Simulation summary

formula; symmetry; theory; reflectivity at 450 nm [%]; reflectivity at 550 nm [%]; reflectivity at 633 nm [%]; reflectivity at 650 nm [%]
Ti4NbIr3; Pmmm, orthorhombic; r²SCAN; 52; 60; 63; 64
LaZn3Ti4O12; Im-3, cubic; r2SCAN+U; 20; 17; 15; 15
Ca2Rh4Ge3Sb; P-4m2, tetragonal; r²SCAN; 46; 51; 62; 63
ScMgIn; P63/mmc, hexagonal; r²SCAN; 59; 53; 55; 55
YZr6Sn4; R-3m, rhombohedral; r²SCAN; 44; 47; 47; 48
MgNb2C; P63/mmc, hexagonal; r²SCAN; 42; 52; 53; 53
ordered BaMg0.5Zn1.5Sn2; P-4m2, tetragonal; r²SCAN; 58; 53; 49; 48
Mo2NiRh; Pmmn, orthorhombic; r²SCAN; 62; 62; 61; 61